AM05 predicts that Zr2AgZn6 in P6/mmm has a density of states within about 0.2 eV of the Fermi level of 0.588 states/eV per atom.
GGA-PBEsol gives Ba2ZnH6 in P-3m1 a formation energy of -0.43 eV per atom.